Computed values

Within PBEsol on r²SCAN geometries, Sb dissolved in NbSi2 [P6222, no. 180] (chemical-potential range limited by precipitation of the pure elements or by vacancies forming spontaneously, without other compounds as competing phases) (remark: the same calculation in r2SCAN missed its lab check) is found to have a Nb-rich equilibrium activation enthalpy of diffusion via V_Si, with its most stable site as the zero of energy of 2.34 eV and a Q (V_Si mechanism, equilibrium, Si-rich, from the most stable site) of 3.33 eV.